When ScTaO<sub>4</sub> (scandium orthotantalate) (I-4m2, #119) is calculated with DFT-HSE06, the calculated minimum direct band gap is 4.56 eV.

When BaHo<sub>2</sub>O<sub>4</sub> (Pnma, #62) is calculated with DFT-r2SCAN, the atomic volume is 15.3 Å³/atom.

When InLi<sub>4</sub>MgSn<sub>4</sub> (P4/mmm, #123) is calculated with DFT-r2SCAN, the crystallographic density D<sub>x</sub> is 5.03 g/cm³, the formation energy with respect to competing phases is 51 meV atom⁻¹, the atomisation energy per atom is 2.62 eV per atom and the DOS at the Fermi level is 0.33 per eV per atom.

We ran DFT-PBEsol on cubic Laves phase lanthanum dialuminide and found that its room-temperature resistivity is 48.9 μΩ cm.

We ran DFT-r2SCAN on K2NiF4-type dicalcium germanate (I4/mmm, #139) and found that its minimum directional electron effective mass is 0.401 mₑ, its maximum directional electron effective mass is 0.633 mₑ, its electron density-of-states effective mass is 0.456 mₑ, its interband spacing to the next-higher band at the electron band edge is 1.50 eV, its smallest principal effective mass of holes is 0.802 mₑ and its effective hole mass m<sub>h</sub>* along the direction of largest mass is 2.326 mₑ.

We ran DFT-r2SCAN on KAgF4 (C2/m) and found that its net spin moment is 0.00 μB per atom.

When Ga<sub>4</sub>NbNi<sub>5</sub> (R-3m, #166) is calculated with DFT-r2SCAN, the crystallographic density D<sub>x</sub> is 8.83 g/cm³, the formation energy with respect to competing phases is 29 meV atom⁻¹, the atomisation energy per atom is 4.48 eV per atom and the DOS at the Fermi level is 0.49 per eV per atom.

When AsOsP (Pmn2<sub>1</sub>, #31) is calculated with vdW-DF3-opt2, the atomic volume is 16.0 Å³/atom.

When CuSb<sub>3</sub>Zr<sub>2</sub> (P-4m2, #115) is calculated with DFT-r2SCAN, the net spin moment is 0.00 μB per atom.

We ran a calculation of effective masses (r2SCAN on HSE06+D3's structure, without spin-orbit coupling) on AsKSn (R3m, #160) and found that its average hole effective mass is 0.42 mₑ, its electron density-of-states effective mass is 1.15 mₑ, its minimum directional electron effective mass is 0.26 mₑ, its maximum directional electron effective mass is 0.54 mₑ, its interband spacing to the next-higher band at the electron band edge is 1.78 eV and its density of states effective mass of holes m<sub>dh</sub> is 1.51 mₑ.

When CaRh6BeSi3 (P-6m2) is calculated with DFT-r2SCAN, the net spin moment is 0.00 μB per atom.

When Ga<sub>2</sub>MgSc<sub>2</sub> (P4/mbm, #127) is calculated with DFT-r2SCAN, the width of the photon-energy interval showing hyperbolic behaviour is 0.00 eV, the metric chroma (C*) is 7, the CIELAB L* is 78, the a* is 1, the yellowness (b*) is 6 and the lowest plasma energy ħω_p over all polarisations is 3.06 eV.

When Li<sub>3</sub>Pt<sub>2</sub>Sb<sub>2</sub> (P-4m2, #115) is calculated with DFT-r2SCAN, the fraction of incident solar radiation absorbed by a flat surface is 28 %, the −ε′/ε″ (633 nm) is 3.30, the reflectance R at λ = 633 nm is 83 %, the luminous transmittance in daylight (10 nm film) is 73 %, the reflectance difference between polarizations at 633 nm is 1 points and the ratio of the two largest principal plasma energies (smaller/larger) is 1.

When BrI<sub>3</sub>RbTl (I4mm, #107) is calculated with DFT-r2SCAN, the atomic volume is 45.6 Å³/atom.

When S<sub>3</sub>SnTl<sub>4</sub> (I4cm, #108) is calculated with DFT-r2SCAN, the net spin moment is 0.00 μB per atom.

We ran PBE, from the Fermi surface on La<sub>2</sub>Sb<sub>4</sub>Zn (P-4m2, #115) and found that its mean plasma energy ħω_p is 4.37 eV.